Calculations on ZrNbCN (Pmm2, orthorhombic) with r2SCAN-L yield an average volume per atom of 11.7 Å³ per atom. Calculations on Mn<sub>2</sub>V<sub>3</sub>TaTi<sub>4</sub> (Amm2, orthorhombic) with r2SCAN+SOC yield an average volume per atom of 14.5 Å³ per atom. Calculations on In<sub>5</sub>AgLa (P4/mmm, tetragonal) with DFT-PBEsol yield an average volume per atom of 25.0 Å³ per atom. With TM, we obtain for V<sub>2</sub>WTaS<sub>8</sub> (Pmm2, orthorhombic) ((010) in-plane biaxial strain of +1.6%) a net magnetic moment μ of 0.17 μB/atom. With DFT-r2SCAN, we obtain for LiAgNaSb (P6<sub>3</sub>mc, hexagonal) ((0001) in-plane biaxial strain of -1%) a softest optical mode frequency at q = 0 (negative if unstable) of 42.97 1/cm. Calculations on NbHfN<sub>2</sub> (Pmm2, orthorhombic) with r2SCAN+SOC yield a formation energy of -1.39 eV/atom. With HSEsol, we obtain for AlIn<sub>2</sub>N<sub>3</sub> (P6<sub>3</sub>mc, hexagonal) a calculated band gap of 1.47 eV. Calculations on ZnMgY<sub>4</sub> (P4/mmm, tetragonal) with DFT-HSE06 yield an average DOS within approximately ±0.2 eV of the Fermi level of 0.688 states/eV per atom, a Hill-averaged shear modulus G<sub>H</sub> of 36.15 GPa, a Hill-averaged Young's modulus of 86.25 GPa, an elastic modulus C<sub>11</sub> of 87.88 GPa, an elastic modulus C<sub>12</sub> of 28.21 GPa and an elastic modulus C<sub>13</sub> of 30.53 GPa.